According to rev-vdW-DF2, Ti4W (010) in P2_1/m (4.6 Å film) has an electron work function of 4.41 eV.

At the r2SCAN+SOC level, the (101) surface of Y3Ge2 in P4/mbm (3.7 Å film) shows an electron work function of 3.05 eV.